First-principles data

At the hybrid DFT (HSE06) level, Pb2HgNpO8 (space group Cmmm, orthorhombic) shows a calculated E_gap of 1.63 eV. At the DFT (r2SCAN) level, WCrMnAl (space group F-43m, cubic) shows a calculated E_gap of 0.00 eV. According to hybrid DFT (HSE06), ordered Rb0.5Na0.5Li3SiO4 (space group C2/m, monoclinic) has a calculated E_gap of 6.63 eV. According to hybrid DFT (HSE06), CmTc2O8 (space group Fm-3m, cubic) has a calculated E_gap of 0.00 eV. According to hybrid DFT (HSE06), Tl3FeCl5 (space group I422, tetragonal) has a calculated E_gap of 3.36 eV. According to DFT (r2SCAN), HfTiSnC (space group P63mc, hexagonal) has a calculated E_gap of 0.00 eV. At the hybrid DFT (HSE06) level, ReP2H8Br6 (space group Fm-3m, cubic) shows a calculated E_gap of 2.83 eV. According to hybrid DFT (HSE06), ZnAlBS4 (space group I-4, tetragonal) has a calculated E_gap of 4.08 eV. At the hybrid DFT (HSE06) level, TiP2O6F2 (space group P-3, trigonal) shows a calculated E_gap of 4.98 eV. According to hybrid DFT (HSE06), LiPuN2 (space group I41/amd, tetragonal) has a calculated E_gap of 0.26 eV. According to hybrid DFT (HSE06), Sc2AlMoO6 (space group R3) has a calculated E_gap of 3.13 eV. According to hybrid DFT (HSE06), HgZn3Te4 (space group Pmn21) has a calculated E_gap of 1.65 eV. At the hybrid DFT (HSE06) level, Li3Mo(PO4)2 (space group C2/m, monoclinic) shows a calculated E_gap of 4.03 eV. According to hybrid DFT (HSE06), NaCoHP2O7 (space group P1, triclinic) has a calculated E_gap of 5.03 eV. At the hybrid DFT (HSE06) level, PbAsF5 (space group P1, triclinic) shows a calculated E_gap of 5.71 eV. At the DFT (r2SCAN) level, TaNbVMo (space group Imm2, orthorhombic) shows a calculated E_gap of 0.00 eV. According to hybrid DFT (HSE06), BaCo(CO3)2 (space group P-1, triclinic) has a calculated E_gap of 4.78 eV. According to hybrid DFT (HSE06), Cs2BrClF8 (space group Immm, orthorhombic) has a calculated E_gap of 5.21 eV. At the DFT (r2SCAN) level, CoInAs (space group Pmn21) shows a calculated E_gap of 0.00 eV. At the DFT (r2SCAN) level, RhPd6Pt (space group P4/mmm) shows a calculated E_gap of 0.00 eV. At the r2SCAN+U level, Ca9Y3Co4O24 (space group P1, triclinic) shows a calculated E_gap of 0.41 eV. According to hybrid DFT (HSE06), Y2NiPtO6 (space group P21/c, monoclinic) has a calculated E_gap of 3.49 eV. According to DFT (r2SCAN), ZrNbO4F (space group P2221, orthorhombic) has a calculated E_gap of 3.60 eV. According to hybrid DFT (HSE06), Hf3Cu4Si4 (space group Immm, orthorhombic) has a calculated E_gap of 0.00 eV.